First-principles data

antifluorite dipotassium hexachlororhenate [Fm$\bar{3}$m, #225], uniaxially strained by +1.5% along [001]
functional: HSE
remark: not the ground state
largest single-site spin moment (m$_{max}$): 2.613 Bohr magnetons
total energy per atom referenced to zero strain: 0.203 meV/atom
uniaxial tensile stress (negative in compression): 0.197 GPa
experiment: unstrained K2ReCl6 (Fm-3m): ordered moment = 2.7 μB (for Re, neutron diffraction)

Pb$_{2}$H$_{3}$Br [P$\bar{3}$m1, #164]
functional: SevenNet-0 (machine-learned potential)
remark: doubtful: it relaxed to a cell whose proportions differ from the given one's by over 8%; without LO-TO splitting
highest Γ-point phonon frequency: 689 1/cm

Pd3NiZn2 [P4/mmm]
functional: MS0
DOS within ~0.2 eV of E$_{F}$: 0.403 states/eV per atom
spin polarization near E$_{F}$: -34.70 %
largest single-site spin moment (m$_{max}$): 0.951 Bohr magnetons

Nb$_{3}$TeI$_{7}$ [P3m1, #156], uniaxially strained by -1.6% along [11$\bar{2}$0]
functional: HSE06+D3(BJ)
calculated band-gap energy: 1.16 eV